Formula & Space group & Case & Theory & Result \\
\hline
PrErH2Cl4 & P-6m2 & Zr replacing Er & r2SCAN+rVV10 with HSE06 band edges & full width at half maximum of the emission band at 300 K for hole capture at charge 0 0.60 eV \\
Hg2P2Se6 & C2/c & Br replacing Se, site (0.21, 0.11, 0.16), multiplicity 8, Wyckoff letter f & r2SCAN+rVV10 with HSE06 band edges & full width at half maximum of the emission band at 300 K for hole capture at charge -1 0.40 eV \\